{"compound": "cubic Ag1 Ga12 Y4", "space_group": "Im-3m", "method": "r2SCAN", "wavelength of the reflectance dip [nm]": 580, "R at the reflectance dip [%]": 64}
{"compound": "monoclinic O6 P1 Sc1", "space_group": "P21/c", "method": "r2SCAN", "average Bader charge of Sc [e]": 2.17, "average Bader charge of P [e]": 3.92, "average Bader charge of O [e]": -1.02}
{"compound": "Cs3KRe2O8", "space_group": "C2/m", "method": "r2SCAN", "electron effective mass m_n* (density of states) [m₀]": 11, "N_c at 300 K [per cm³]": 9.5e+20, "ΔE to next CB (same spin) [eV]": 0.11, "hole mass [m₀]": 16, "m_h* (DOS) [m₀]": 16, "N_v at 300 K [per cm³]": 1.7e+21}
{"compound": "triclinic C13H10Br2FNO", "space_group": "P-1", "method": "r²SCAN+rVV10", "enthalpy of formation [eV per atom]": -0.17}
{"compound": "monoclinic Ge1 Mo1 O6 V1", "space_group": "Pc", "method": "r²SCAN+U", "CBM effective mass [m₀]": 3.80}
{"compound": "KAgMgBr4", "space_group": "P21/m", "method": "HSE06", "calculated band gap E_g [eV]": 4.21}
{"compound": "IrP3O9", "space_group": "Cc", "method": "HSE06", "calculated smallest direct band-gap energy E_g,dir [eV]": 4.30, "calculated electronic band gap E_g with SOC included [eV]": 4.14, "calculated min. direct gap (incl. SOC) [eV]": 4.14}
{"compound": "tetragonal Cs4 O5 Rh1", "space_group": "I4", "method": "r2SCAN", "electron mass m* in the basal (ab) plane [m₀]": 20}
{"compound": "cubic La7 Mn8 O24 Sr1", "space_group": "Pm-3m", "method": "r²SCAN+U", "enthalpy of formation [eV per atom]": -2.94}
{"compound": "hexagonal Al2 Mn1 Zr6", "space_group": "P-62m", "method": "r2SCAN", "nearest-neighbour Zr–Mn distance [Å]": 2.69, "nearest-neighbour Zr–Al distance [Å]": 2.98}
{"compound": "Y3AuAl2", "space_group": "P4/mmm", "method": "r2SCAN", "mean atomic volume [Å3/atom]": 23.5}
{"compound": "tetragonal In2 N1 Ni6", "space_group": "P4/mmm", "method": "r2SCAN", "Re(ε) at 633 nm": -0.44, "imaginary part of the dielectric function at 633 nm": 14}